LAK on r²SCAN geometries gives β-phase Ga2O3 (C2/m) doped on Ga sites to Ti/(Ti + Ga) = 1.67 at.% (6.3×10²⁰ Ti atoms/cm³) (periodic array of neutral dopants, site beside 6 O, at the undoped r2SCAN lattice, no spin-orbit coupling) (remark: not checked against measurements; dopant states pin the Fermi level, so the carrier count is an estimate) a centre energy of the second-lowest majority-spin Ti d band in the conduction band relative to Ev of 4.72 eV, a bottom of the second-lowest majority-spin titanium d level in the conduction band above the valence band edge of 4.57 eV, a top of the second-lowest majority-spin Ti d level in the conduction band above the valence band edge of 4.92 eV, an electron occupancy of the next-to-lowest majority-spin Ti d level lying in the conduction band of 0.0 % and a Ti projection of the second-lowest majority-spin Ti d-like band in the CB of 76 %.